- HI(ads) → H(ads) + I(ads) over Ru(0001) at 2.9 nm⁻² PF3 precoverage, 1.02 nm² cell: rev-vdW-DF2 (remark: this method missed its lab check on clean surfaces' barriers; the saddle is mainly another motion than the bond's breaking) intrinsic activation energy of the surface step, from the adsorbed reactant 0.03 eV, Ea,rev (from separately adsorbed products) 2.17 eV
- H2O2* dissociation to OOH* + H* on Cl/Mo(110) with 8.9 Cl atoms/nm², 1.12 nm² cell: r2SCAN+rVV10//rev-vdW-DF2 (remark: the same calculation in rev-vdW-DF2 missed its lab check on clean surfaces' barriers; an adsorbed state may be short-lived; only a state on top of the layer, and a chemisorbed one may have been missed; only an estimate, as no saddle converged; a reactant or product has no intact minimum) intrinsic activation energy of the surface step, from the adsorbed reactant 0.93 eV
- C2H5* → CH3CH* + H* on Rh(100): r2SCAN+rVV10//rev-vdW-DF2 (remark: the same calculation in rev-vdW-DF2 missed its lab check) intrinsic activation energy of the surface step, from the adsorbed reactant 0.25 eV
- (CH3)2NNH2* dissociating to CH3N(CH2)NH2* + H* on Ir(111) at 2.5 Me-amd/nm², 1.61 nm² cell, Me-amd: N,N'-dimethylacetamidinate: r2SCAN+rVV10//rev-vdW-DF2 (remark: the same calculation in rev-vdW-DF2 missed its lab check on clean surfaces' barriers) intrinsic activation energy of the surface step, from the adsorbed reactant 0.71 eV